DFT results

| Compound | Symmetry | Theory | Result |
|---|---|---|---|
| CsMnFeSe₃ | No. 20 | r2SCAN+rVV10 | density 4.93 g/cm³; energy above competing phases 46 meV/atom; cohesive energy 3.79 eV/atom |
| Ba₃V₂S₈ | No. 166 | PBE | volume 26.6 Å³ per atom |